Calculated properties

Formula & Space group & Case & Method & Remark & Result & measured \\
\hline
MoPtSi$_4$Ti$_2$ & Pm & biaxially strained by +1% in the (001) plane & WC & - & DOS within ~0.2 eV of E$_F$ 0.684 states/eV per atom & - \\
AlBNSb & P$\bar{6}$m2 & - & PBE+D3(BJ) & - & stiffness matrix element C44 4.80 GPa & - \\
CFeO$_2$Sr & P4/mmm & uniaxial [001] strain of +0.75% & PBE & - & DOS within ~0.2 eV of E$_F$ 0.344 states/eV per atom; electron spin polarization in an energy window around E$_F$ 1.66 %; largest atomic spin magnetic moment 2.084 μB; energy difference ΔE with respect to the unstrained lattice 0.617 meV per atom; uniaxial normal stress (compression negative) 2.310 GPa & - \\
S$_2$Se$_5$Zn$_7$ & R3m & uniaxial [0001] strain of +1.5% & PBE & - & average volume per atom 22.8 Å3/atom & - \\
CoFe$_6$Pt & P4/mmm & uniaxial [110] strain of -1% & MACE-MPA-0 (machine-learned potential) & - & energy difference ΔE with respect to the unstrained lattice 0.494 meV per atom; uniaxial normal stress (compression negative) -1.297 GPa & - \\
Na2CoPbO4 & C2/m & - & PBE & - & average volume per atom 12.5 Å3/atom & - \\
β-As$_2$Mg$_3$ & - & - & PBE & - & computed electronic band gap 0.85 eV & As2Mg3 (cubic, Ia-3): band gap 2.6 eV \\
CoMo & R$\bar{3}$m & - & PBEsol & not the ground state & net spin moment 0.17 μ_B/atom & - \\
MnN$_2$Si & Pna2$_1$ & FM & PBEsol & - & largest atomic spin magnetic moment 3.857 μB & - \\
Li$_2$NbO$_6$Ta & R$\bar{3}$ & uniaxial [11$\bar{2}$0] strain of +1.5% & MACE-MPA-0 (machine-learned potential) & - & average volume per atom 11.1 Å3/atom & - \\
Co$_7$Ge$_6$Zr$_4$ & Im$\bar{3}$m & biaxially strained by -0.8% in the (001) plane & PBEsol & - & computed electronic band gap 0.00 eV & - \\
ErNb & P$\bar{6}$m2 & at the lattice parameters of ErHf & PBEsol+U & - & computed electronic band gap 0.00 eV & - \\
delta-NW & P$\bar{6}$m2 & - & LDA & - & DOS within ~0.2 eV of E$_F$ 0.497 states/eV per atom; mean magnitude of the group velocity on the Fermi surface 7.216 10⁵ m/s & - \\
AuIInN & R3m & - & PET-OMat-S (machine-learned potential) & doubtful: it includes the strain energy of another functional's geometry & E$_f$ 0.45 eV per atom & - \\
GeBiSbTe4 & - & sheet, +2% uniaxial strain in its plane, at right angles to a shortest lattice vector & PBE & - & ⟨d$_{NN}$⟩ 3.007 Å; geometric thickness (center to center of the outermost atoms) 11.15 Å; shortest Te–neighbor distance in the first coordination shell 2.845 Å; longest Te bond length in the first coordination shell 3.328 Å; resulting in-plane strain in the transverse direction -0.466 % & - \\
RuIrO4 & Cmmm & - & PBEsol & - & E$_f$ -1.04 eV per atom & - \\